According to DFT (LDA), an Al-on-Sn substitution (Al_Sn) (site 2 of 2) in monoclinic Ge5Si3Sn2 (Cm) (1 in every 6 substituted) has a substitution energy of -0.1 eV. At the DFT-PBE level, B substituting for C in TaC (I4/mmm) (under -1.6% of biaxial strain in the (001) plane, 1 in 16) shows a substitution energy of 0.2 eV. According to PBE+D3(BJ), a Ti-on-Sn substitution (Ti_Sn) in monoclinic PtS3SeSn (Pm) (1 in every 4 substituted) has a substitution energy of -1.8 eV. At the r²SCAN+rVV10 level, a S-on-N substitution (S_N) (site 6 of 6) in trigonal Hf2N6Ta3Zr (P3m1) (1 in every 24 substituted) shows a substitution energy of 3.2 eV. According to vdW-DF-C09, Pb substituting for Al in α-LiAlO2 (R-3m) (under +1% of biaxial strain in the (0001) plane ({111} on the underlying cubic axes), 1 in 13) (remark: doubtful: it includes the strain energy of another functional's geometry) has a substitution energy of 9.6 eV. According to SevenNet-l3i5 (machine-learned potential), a Cl-on-O substitution (Cl_O) in tetragonal thoria (I4/mmm) ((001)-oriented, in-plane biaxial strain of -2%, 1 of 16 sites doped) has a substitution energy of 6.3 eV. According to PET-OMat-S (machine-learned potential), Al substituting for Cd in Mg2SnCdSe4 (P4/mmm) (1 in 4) has a substitution energy of -0.1 eV. At the PBE+D3(BJ) level, a Rb-on-Cs substitution (Rb_Cs) in cubic perovskite cesium cadmium fluoride (Pm-3m) (1 in every 8 substituted) (remark: doubtful: it includes the strain energy of another functional's geometry) shows a substitution energy of 0.1 eV. At the DFT-PBE level, Mn substituting for Co in P2-NaCoO2 (P63/mmc) (1 in 8) shows a substitution energy of -1.2 eV. According to DFT-PBEsol, a Mo-on-Nb substitution (Mo_Nb) in tetragonal NbScSi4 (I4/mmm) (1 in every 4 substituted) has a substitution energy of 0.9 eV. According to revTPSS, an As-on-Si substitution (As_Si) (site 1 of 5) in rhombohedral Ge7Si5 (R3) (1 in every 10 substituted) (remark: doubtful: it includes the strain energy of another functional's geometry) has a substitution energy of 0.5 eV. At the DFT (LDA) level, a Pb-on-Au substitution (Pb_Au) in hexagonal AgAuBa2Bi2 (P-6m2) (1 in every 4 substituted) (remark: doubtful) shows a substitution energy of 1.5 eV. According to PBEsol+D3(BJ), O substituting for N (site 1 of 8) in Ge2SiN4 (Pm) (1 in 16) (remark: doubtful: it includes the strain energy of another functional's geometry) has a substitution energy of -0.3 eV. At the DFT-PBEsol level, an Al-on-Ta substitution (Al_Ta) in rhombohedral CTaW2 (R-3m) (1 in every 7 substituted) shows a substitution energy of -0.5 eV. At the DFT-PBE level, a Ge-on-As substitution (Ge_As) (site 2 of 4) in rhombohedral Al4As4GaP (R3m) (1 in every 16 substituted) (remark: doubtful) shows a substitution energy of 1.3 eV. At the DFT-PBE level, a Zn-on-Ca substitution (Zn_Ca) (site 1 of 2) in monoclinic Ca2MoO8W (C2) (1 in every 4 substituted) shows a substitution energy of 5.4 eV.